First-principles data

Task: estimate the r2SCAN (VASP, relaxed) result for S for Si in plane 3 (site 1, with 4 Si as neighbours) at a contact of amorphous Ti0.50Si0.50 on Si, sample 17.
Answer: segregation energy ΔE_seg vs. bulk -0.775 eV, change in electron Schottky barrier height -0.598 eV and extra volume due to the impurity atom -0.484 Å³

Task: estimate the r2SCAN (VASP, relaxed) result for sample 4 of the Si/amorphous Ti0.33Si0.67 junction with Si replaced by Ga at site 14 of the film (neighbour shell of 6 Ti and 2 Si).
Answer: segregation energy ΔE_seg vs. bulk -0.779 eV, change in electron Schottky barrier height 0.00767 eV and extra volume due to the impurity atom 0.859 Å³

Q: What does HSE06 (CP2K, on a learned potential's structure) give for the Si(001)/SiO2 interface (model B) with P jumping along Si³⁺-O-Si³⁺ bridge no. 6 (Si-O-Si = 137°)?
A: The ΔE of the hop is 0.0266 eV and the activation barrier Ea for the diffusion jump is 0.211 eV.

Q: What does PET-MAD (a learned potential) give for the Ge jump along the O-Si⁴⁺-O unit at site 18, with Si-O-Si angles of 144° and 154°, in model A of the Si(001)/SiO2 interface strained by +0.7%?
A: The defect formation energy E_form, taking the atom in crystalline silicon as the reference is 3.11 eV and the activation barrier Ea for the diffusion jump is 1.36 eV.

Q: What does HSE06 (VASP, unrelaxed) give for wide sample 9 of the contact of amorphous Ti0.50(Si,Ge)0.50 on Si0.5Ge0.5 with Ge replaced by C at plane 2, site 5 (3 Ge and 1 Si neighbours)?
A: The segregation energy ΔE_seg vs. bulk is 0.285 eV and the change in electron Schottky barrier height is 0.0165 eV.

Q: What does r²SCAN give for a Σ13(510) GB in W with B_i (site 1) + B_i (site 3)?
A: The energy of segregation per defect is -3.33 eV and the excess volume ΔV/A is 0.680 angstrom.

Task: estimate the r2SCAN (VASP, relaxed, force limit: 0.01) result for a substitutional arsenic impurity at the amorphous-Ti0.50Si0.50-on-Si contact (sample 11, atomic plane 1, Si site 1, first shell of 3 Ti and 3 Si).
Answer: segregation energy ΔE_seg vs. bulk -0.848 eV, change in electron Schottky barrier height -0.00619 eV and extra volume due to the impurity atom 0.156 Å³

Task: estimate the PET-MAD (a learned potential, unrelaxed) result for gallium in place of silicon on the film side of the interface between amorphous Ti0.50(Si,Ge)0.50 and the underlying Si0.5Ge0.5 (site 8, surrounded by 6 Ti and 2 Si, sample 4).
Answer: segregation energy ΔE_seg vs. bulk 0.339 eV